compound & space group & system & method & remark & result \\
\hline
MgO & Fm-3m & Os on Mg's site, net spin 0 μB at charge 0 and 1 μB at charge -1 & HSE06 & from an extrapolated curve; such barriers missed their lab check, and real ones can be far lower & classical electron trapping barrier from configuration-coordinate potential energy curves, defect charge 0 before capture 0.44 eV; Marcus electron-capture barrier, q = 0 0.43 eV \\
pristine ZrN(100) & - & ordered monolayer of the phosphonic acid C18H39O3P (R-PO(OH)2 → RPO3H* + ½ H2, R = octadecyl) & r2SCAN+rVV10 on rev-vdW-DF2 geometries & this kind of calculation missed its lab check & grafting density giving the lowest per-molecule energy (of 3.18, 3.82 and 4.77) 3.82 molecules/nm² \\
aminated monoclinic HfO2(001), with 3.8 bridging NH2 and 3.8 bridging OH per nm² & - & O atom (bonded to C, and to Hf of the surface; accepting an H bond from O) of intact adsorbed hexafluoroacetylacetone (enol), coverage 0.95 per nm² & PBEsol ΔSCF on r2SCAN+rVV10 geometries & not checked against measurements; the surface is metastable, as it has a lower form; at best metastable, as a reacted form is lower; a bond of the surface opens & shift in O 1s binding energy from O bonded to C in gaseous Hhfac -3.44 eV \\
interstitial H near the interface of Si3N4 on Si(111) & - & 0.1 Å into the amorphous Si3N4 from interface 2, bonded to 1 N at charge +1, bonded to 1 Si at charge -1 & r²SCAN & one site in one model; the same calculation in HSE06 missed its lab check & E_t − E_v (+1/0), Si 0.33 eV; E_t − E_v (0/-1), Si 0.40 eV \\
reaction Ru(acac)2(CO)2* → Ru(CH3C(O)CHC(CH2)O)(acac)(CO)2* + H* on Ru(10-15) precovered with 8.9 H per nm² & - & 1.69 nm² cell, acac: acetylacetonate & harmonic transition-state theory on r2SCAN+rVV10//rev-vdW-DF2 & the same calculation in rev-vdW-DF2 missed its lab check on clean surfaces' barriers; may be too fast, as any rise to the separated fragments isn't counted & log10(k_f/s⁻¹) at 200 °C 8.1; log10(k_f/s⁻¹) at 300 °C 8.8; log10(k_f/s⁻¹) at 400 °C 9.2 \\
silicon-rich amorphous SiN:H network in which H makes up 13% of the atoms (Si52N56H16 cell) & - & reaction Si-Si + H2 → Si-H + H-Si of one molecule with one Si-Si bond, at one 2.37 Å bond picked as typical, with the attacked Si bonded to 2 N and 2 Si, and the leaving Si to 1 H, 2 N and 1 Si at angles of 100°, 114° and 119° to the bond & r2SCAN+rVV10 & this method missed its lab check on reaction energies; the glass is a bond-switching model & ΔE_r with respect to the isolated gas molecule and the empty glass host (exothermic if < 0) 0.76 eV \\
α-cristobalite SiO2(101) surface with 4.9 single silanol groups/nm² & - & reaction O-InMe(dmp)* + H2O → O-In(OH)(dmp)* + CH4 (co-reactant's ligand exchange; following O-H* + InMe2(dmp) → O-InMe(dmp)* + CH4; the grafted In is bonded to one O of the surface; dmp = 3-dimethylaminopropyl), simulation box cross-sectional area: 1.63 nm2 & transition-state theory on RPBE//r2SCAN+rVV10 & r2SCAN+rVV10 missed its lab check on barriers & common logarithm of the rate coefficient in s⁻¹ for reaction from the adsorbed state at T = 300 °C 2.1; common logarithm of the rate coefficient in s⁻¹ for reaction from the adsorbed state at T = 400 °C 3.6 \\
SiCl/Rh(100) & - & slab area 1.16 × 10⁻¹⁴ cm² per cell & rev-vdW-DF2 & a forced packing, past saturation & work function at a coverage of 12.0 per nm² 4.98 eV; mean atoms-in-molecules (Bader) net charge per adsorbate at 12.0 per square nanometre 0.82 e; work function at a coverage of 13.8 per nm² 4.58 eV; mean atoms-in-molecules (Bader) net charge per adsorbate at 13.8 per square nanometre 0.82 e \\
wurtzite AlN & - & N_i–Sc_Al, charge +2, spin 1/2, about Cs symmetry, nucleus: Al with 4 N at 1.85 to 1.95 Å, 4.49 Å from the atom with the most spin, mean of 2 alike & PBEsol on HSE06 geometries & - & ²⁷Al nuclear quadrupole coupling constant (NQCC) -6.69 MHz; Voronoi spin population of the atom 0.002 electrons \\
a Si vacancy with added H near the interface of pseudomorphic Si0.75Ge0.25 on Si(001) & - & 3.4 Å into the Si from interface 1 & TASK & one site in one model; shallow levels aren't counted & stable charge state at the VBM of Si0.75Ge0.25 0.00 e; equilibrium charge state with E_F at the conduction band edge of Si0.75Ge0.25 -1 e \\
otherwise clean (10-10)-oriented InN surface & - & reaction AlCl3(g) + NH2* → NH(AlCl2)* + HCl(g) (exchange with a surface group; the two bonds swap partners) at a surface In atom, H adsorbed on a neighbouring N atom, 1.61 nm² slab cell & HSE06-D3(BJ)//r2SCAN+rVV10 & not checked against measurements; other bonds change too; the surface rearranged as it relaxed & reaction energy from separated reactants to separated products -1.86 eV; E(adsorbed products) − E(separated reactants), before desorption -2.79 eV; product desorption energy 0.92 eV \\
pristine Cu(110) after an uptake of 11.2 Cl atoms nm⁻² & - & recoil ejection of Cl from the surface, Cl knocked outward at 0° to the surface normal, no atom higher, 2 Cl-Cu bonds to the substrate, 0.72 nm² supercell at 0 K & r²SCAN & - & mean chlorine-copper bond length to the surface before the kick 2.23 Å; initial Bader charge of the Cl recoil atom -0.53 e; mean Bader charge on the bonded Cu neighbors before the kick 0.52 e \\
hydroxyl-covered monoclinic ZrO2(-111) with a bridging OH density of 4.5 × 10¹⁴ cm⁻² & - & surface O atom (bonded to H and Zr, and to Sn of the adsorbate; accepting an H bond from O; 0.4 Å above the adsorbate-free surface's top heavy atom) beside intact adsorbed Sn(NMe2)4, 0.75 nm⁻² coverage & r2SCAN on r2SCAN+rVV10 geometries & a bond of the surface opens & ground-state q_Bader(O) -1.30 e; Bader atomic charge q(O) in the core-hole final state, hole charge counted -0.82 e \\
one Ti atom adsorbed on 4% biaxially tensile-strained free-standing pristine monolayer 1H-MoS2 & - & - & rev-vdW-DF2 on r2SCAN+rVV10 geometries & not checked against measurements; may not be converged; assumes that the spin changes freely & barrier to cross the sheet from its most stable binding site 1.07 eV \\
reaction Al(CH3)Cl* → AlCl* + CH3* on Al/Cu-terminated θ-CuAl2(101) & - & - & rev-vdW-DF2 & - & breaking Al-C bond distance at the TS 2.44 Å; abs(ν_imag) at the TS, rigid slab 59 cm-1; net Bader charge on the adsorbate in the activated complex -0.31 e; zero-point energy contribution to the forward activation barrier -0.02 eV \\
clean GaAs(001)-c(4×4)β & - & reaction SbH3(g) → SbH2* + H* (dissociative adsorption) at the two atoms of one dimer (bare As and bare As), the dimer is the middle one of its block, 1.28 nm² cell & r2SCAN+rVV10 & this method missed its lab check on barriers; other bonds change too & backward reaction barrier 0.39 eV \\